Calculated properties

tetragonal TaGeSi [P4/nmm, no. 129]
functional: DFT (r2SCAN)
interband ε2 (0.5 eV): 35
interband ε2 (0.75 eV): 18
interband ε2 (1 eV): 19
interband ε2 (1.25 eV): 16
interband ε2 (1.5 eV): 13
interband ε2 (2 eV): 11

LuCoGe2 [Cmcm]
functional: DFT (r2SCAN)
interband ε2 (3 eV): 13
interband ε2 (5 eV): 11

Zr4Ni [P-1]
functional: DFT (r2SCAN)
interband ε2 (0.5 eV): 101
interband ε2 (0.75 eV): 71
interband ε2 (1 eV): 53
interband ε2 (1.25 eV): 41
interband ε2 (1.5 eV): 34
interband ε2 (2 eV): 24

orthorhombic Zr₃AgN [Cmcm, no. 63]
functional: DFT (r2SCAN)
interband ε2 (0.5 eV): 37
interband ε2 (0.75 eV): 32
interband ε2 (1 eV): 29
interband ε2 (1.25 eV): 25
interband ε2 (1.5 eV): 24
interband ε2 (2 eV): 22

orthorhombic ordered Hf₀.₅Zr₁.₅Ir [Pmc2₁, no. 26]
functional: DFT (r2SCAN)
interband ε2 (0.5 eV): 44
interband ε2 (0.75 eV): 32
interband ε2 (1 eV): 27
interband ε2 (1.25 eV): 27
interband ε2 (1.5 eV): 25
interband ε2 (2 eV): 20

rhombohedral Ca₄ScNb₃N₈ [R3̄m, no. 166]
functional: DFT (r2SCAN)
interband ε2 (3 eV): 9.3
interband ε2 (5 eV): 4.3

tetragonal LaPdAl₂Ge [I4mm, no. 107]
functional: DFT (r2SCAN)
interband ε2 (0.5 eV): 29
interband ε2 (0.75 eV): 34
interband ε2 (1 eV): 30
interband ε2 (1.25 eV): 27
interband ε2 (1.5 eV): 21
interband ε2 (2 eV): 24

cubic Ba₃Rh₄Ge₄ [I4̄3m, no. 217]
functional: DFT (r2SCAN)
interband ε2 (3 eV): 10
interband ε2 (5 eV): 6.6

orthorhombic Pd₅Ga₂Al [Pbam, no. 55]
functional: DFT (r2SCAN)
interband ε2 (0.5 eV): 67
interband ε2 (0.75 eV): 77
interband ε2 (1 eV): 61
interband ε2 (1.25 eV): 35
interband ε2 (1.5 eV): 23
interband ε2 (2 eV): 16

monoclinic YSc₅Se₆ [C2/m, no. 12]
functional: DFT (r2SCAN)
interband ε2 (3 eV): 1.1
interband ε2 (5 eV): 7.6

Ru2AlGe [P4/mmm]
functional: DFT (r2SCAN)
interband ε2 (0.5 eV): 23
interband ε2 (0.75 eV): 6.3
interband ε2 (1 eV): 3.1
interband ε2 (1.25 eV): 2.1
interband ε2 (1.5 eV): 2.2
interband ε2 (2 eV): 6.1

Ba3Au4 [Cmcm]
functional: DFT (r2SCAN)
interband ε2 (0.5 eV): 42
interband ε2 (0.75 eV): 28
interband ε2 (1 eV): 22
interband ε2 (1.25 eV): 19
interband ε2 (1.5 eV): 17
interband ε2 (2 eV): 13

cubic ZrRhPdCu [F4̄3m, no. 216]
functional: DFT (r2SCAN)
interband ε2 (0.5 eV): 54
interband ε2 (0.75 eV): 38
interband ε2 (1 eV): 36
interband ε2 (1.25 eV): 30
interband ε2 (1.5 eV): 26
interband ε2 (2 eV): 20

orthorhombic Pd₅ZnIn₂ [Pbam, no. 55]
functional: DFT (r2SCAN)
interband ε2 (0.5 eV): 51
interband ε2 (0.75 eV): 62
interband ε2 (1 eV): 61
interband ε2 (1.25 eV): 48
interband ε2 (1.5 eV): 35
interband ε2 (2 eV): 15

orthorhombic Mg₅Pt₆Zn [Immm, no. 71]
functional: DFT (r2SCAN)
interband ε2 (3 eV): 8.6
interband ε2 (5 eV): 5.2

La5Cu4Zn [P4/mmm]
functional: DFT (r2SCAN)
interband ε2 (0.5 eV): 43
interband ε2 (0.75 eV): 30
interband ε2 (1 eV): 21
interband ε2 (1.25 eV): 18
interband ε2 (1.5 eV): 17
interband ε2 (2 eV): 17

orthorhombic Rh₅Ga₆ [Immm, no. 71]
functional: DFT (r2SCAN)
interband ε2 (3 eV): 11
interband ε2 (5 eV): 6.3

cubic Li₃Ag₂Ge₃ [Pn3̄m, no. 224]
functional: DFT (r2SCAN)
interband ε2 (3 eV): 6.2
interband ε2 (5 eV): 6.6

Zn6InGa6 [Immm]
functional: DFT (r2SCAN)
interband ε2 (3 eV): 7.0
interband ε2 (5 eV): 1.3

tetragonal PtIn₄ [P4/mmm, no. 123]
functional: DFT (r2SCAN)
interband ε2 (0.5 eV): 54
interband ε2 (0.75 eV): 31
interband ε2 (1 eV): 27
interband ε2 (1.25 eV): 22
interband ε2 (1.5 eV): 19
interband ε2 (2 eV): 18

tetragonal Ti₃Ru₄Zn [P4/mmm, no. 123]
functional: DFT (r2SCAN)
interband ε2 (0.5 eV): 32
interband ε2 (0.75 eV): 16
interband ε2 (1 eV): 11
interband ε2 (1.25 eV): 9.4
interband ε2 (1.5 eV): 17
interband ε2 (2 eV): 27

orthorhombic Ba₂PdPtBi₄ [Amm2, no. 38]
functional: r2SCAN+rVV10
interband ε2 (3 eV): 10
interband ε2 (5 eV): 7.7

rhombohedral Sc₃Cu₇Zn₂ [R3̄m, no. 166]
functional: DFT (r2SCAN)
interband ε2 (0.5 eV): 134
interband ε2 (0.75 eV): 51
interband ε2 (1 eV): 30
interband ε2 (1.25 eV): 26
interband ε2 (1.5 eV): 17
interband ε2 (2 eV): 11

trigonal BaIn₂Ge₂ [P3̄m1, no. 164]
functional: DFT (r2SCAN)
interband ε2 (0.5 eV): 7.9
interband ε2 (0.75 eV): 3.3
interband ε2 (1 eV): 3.8
interband ε2 (1.25 eV): 16
interband ε2 (1.5 eV): 24
interband ε2 (2 eV): 17

MgIn9Bi2 [P4/mmm]
functional: DFT (r2SCAN)
interband ε2 (0.5 eV): 194
interband ε2 (0.75 eV): 133
interband ε2 (1 eV): 80
interband ε2 (1.25 eV): 54
interband ε2 (1.5 eV): 37
interband ε2 (2 eV): 21

CeOsSi3 [I4mm]
functional: DFT (r2SCAN)
interband ε2 (3 eV): 17
interband ε2 (5 eV): 11

monoclinic Hf₅TiC₆ [C2/m, no. 12]
functional: DFT (r2SCAN)
interband ε2 (0.5 eV): 26
interband ε2 (0.75 eV): 32
interband ε2 (1 eV): 25
interband ε2 (1.25 eV): 20
interband ε2 (1.5 eV): 17
interband ε2 (2 eV): 15

orthorhombic LaNiAuAl₅ [Imm2, no. 44]
functional: DFT (r2SCAN)
interband ε2 (0.5 eV): 27
interband ε2 (0.75 eV): 21
interband ε2 (1 eV): 23
interband ε2 (1.25 eV): 25
interband ε2 (1.5 eV): 26
interband ε2 (2 eV): 29

tetragonal ordered BaMg₀.₇₅Zn₀.₂₅ [P4/mmm, no. 123]
functional: DFT (r2SCAN)
interband ε2 (3 eV): 6.7
interband ε2 (5 eV): 2.1

monoclinic Ag₃IrI₂Cl₆ [C2/m, no. 12]
functional: r2SCAN+rVV10
interband ε2 (0.5 eV): 11
interband ε2 (0.75 eV): 3.2
interband ε2 (1 eV): 3.3
interband ε2 (1.25 eV): 3.7
interband ε2 (1.5 eV): 3.6
interband ε2 (2 eV): 1.1

cubic YAu₅ [F4̄3m, no. 216]
functional: DFT (r2SCAN)
interband ε2 (0.5 eV): 118
interband ε2 (0.75 eV): 53
interband ε2 (1 eV): 23
interband ε2 (1.25 eV): 19
interband ε2 (1.5 eV): 21
interband ε2 (2 eV): 18

tetragonal Sr₅In₄Sn [P4/mmm, no. 123]
functional: DFT (r2SCAN)
interband ε2 (3 eV): 5.6
interband ε2 (5 eV): 4.5